Computed values

Compound  Method  Remark  Electron Schottky barrier [eV]  Hole Schottky barrier [eV]
CrB(111)/cubic ZnS(110) contact  r²SCAN+rVV10 with HSE06 band edges  this method failed a lab check: a barrier's change between two metals on one substrate  0.949  2.45